First-principles data

Mo2ZrSe4Te2, neutral Mo vacancy (next to 5 Se and 1 Te) in a sheet, supercell size: 27 atoms by PBEsol => density of states within about 0.4 eV of the Fermi energy 0.570 states/eV per atom
(001) monoclinic Pb2HgBr4 surface (space group No. 12), 7.2 Å thick film by r²SCAN+rVV10 => conduction band minimum below the vacuum level 4.75 eV
monoclinic Bi6O3GeS5 (space group No. 8), widely separated impurity pair by LDA (remark: doubtful: the moment doesn't fit the electron count, so bands are partly filled on this k-mesh) => net spin magnetisation per cell 1.337 Bohr magnetons, maximum atom-resolved spin moment 0.772 Bohr magnetons
MoSi2-type PdTi2 (space group No. 139), Al substitutional on Ti, 1 of 18 replaced by HSEsol => density of states within about 0.4 eV of the Fermi energy 0.523 states/eV per atom
tetragonal BiZnCoLa2 (space group No. 123), neutral Bi-on-Co antisite defect, relative to the pure elements, supercell of 30 atoms by PBEsol => formation energy 3.02 eV
C54-titanium disilicide by HLE17 => density of states within about 0.4 eV of the Fermi energy 0.403 states/eV per atom
tetragonal In5Ti2 (space group No. 127), Ag substitutional on Ti, 1 of 8 replaced by MACE-MPA-0 (machine-learned potential) => ΔE_sub 0.96 eV
CsMnVCl6 (space group P312), (11-20) surface, 9.5 Å film by PBEsol => net magnetization 0.78 μB/atom
(010) orthorhombic RuTa2Sc surface (space group No. 71), 4.5 Å thick film by LDA => density of states within about 0.2 eV of the Fermi energy 1.235 states/eV per atom
cubic CrSbSe (space group No. 198), neutral Sb vacancy, supercell size: 24 atoms by mBJ => net spin magnetisation per cell 25 Bohr magnetons, maximum atom-resolved spin moment 3.318 Bohr magnetons
ZnMgSr, (001) film, around 8 Å in thickness, indices relative to the ordered structure's axes, outermost Sr exchanged for Ba by PBEsol => average distance from each atom to its closest neighbor 3.037 Å, thickness d from the bottommost to the topmost atom 5.875 Å, separation between a replacement atom and the closest atom in the rest of the thin film 3.424 Å
(100) orthorhombic Y2MgBaO5 surface (space group No. 71), 7.5 Å thick film by TPSS (remark: doubtful: it includes the strain energy of another functional's geometry) => surface energy per unit area 1.14 J m⁻²
(001) monoclinic GaInTe3 surface (space group No. 14), 11.0 Å thick film by HSEsol+SOC => computed bandgap energy 1.30 eV
triclinic CrBaP2O7 (space group No. 2), Ga substitutional on Cr, 1 of 4 replaced by PBEsol (remark: doubtful: the cell isn't fully relaxed) => computed widest band gap in the vicinity of the Fermi level 0.570 eV, computed electronic gap between occupied and empty levels 0.570 eV
Ag3Cu4 (space group I4/mmm), (100) surface, 5.7 Å film by EAM (force field) => surface energy per unit area 1.20 J m⁻²
tetragonal VTa2O6 (space group No. 136), Cu substitutional on vanadium, 1 of 4 replaced by PBEsol (remark: not the ground state) => net spin magnetisation per cell 8 Bohr magnetons, maximum atom-resolved spin moment 1.862 Bohr magnetons
2H-niobium disulphide by optB88-vdW => density of states within about 0.4 eV of the Fermi energy 0.719 states/eV per atom
CeAgAs2 (space group P4/nmm), (100) surface, 4.0 Å film by r2SCAN => electron work function 4.08 eV
(10-10) trigonal Ni2RhTe6 surface (space group No. 162), 17.5 Å thick film by HSE06 (remark: doubtful: it includes the strain energy of another functional's geometry) => surface energy per unit area 0.67 J m⁻²
(110) tetragonal Ru4Nb3Ta surface (space group No. 123), 10.7 Å thick film by r2SCAN => surface energy per unit area 2.45 J m⁻²
tetragonal MoKPO5Cl (space group No. 129) by mBEEF => computed widest band gap in the vicinity of the Fermi level 1.517 eV, computed electronic gap between occupied and empty levels 1.141 eV
orthorhombic Ir4FeY2P3 (space group No. 21) by PBEsol => density of states within about 0.4 eV of the Fermi energy 0.381 states/eV per atom, spin polarization near the Fermi level 7.62 %, maximum atom-resolved spin moment 2.229 Bohr magnetons
rhombohedral Hg2CdMgTe4 (space group No. 160) by WC (remark: doubtful: it includes the strain energy of another functional's geometry) => formation enthalpy -0.35 eV/atom
NiBi2F8, Sn substituting for Bi in a sheet, 1 in 6 by r2SCAN (remark: not the ground state; doubtful) => conduction band minimum below the vacuum level 5.59 eV